- MoSi2-type Au2Al, (001) slab, 13.1 Å thick: DFT (LDA) (remark: doubtful: it includes the strain energy of another functional's geometry) surface energy 1.68 J m⁻²
- Hf3ZrO8 [#38], Ta on the Hf site (Ta_{Hf}) (site 1 of 2), substitution level 1/6: DFT (r2SCAN) unit-cell parameter a 3.576 angstrom, lattice parameter b 7.149 angstrom, c-axis length 10.32 angstrom, average of the 4 shortest interatomic distances from the doping site 2.005 angstrom, relative change in volume per atom -0.276 %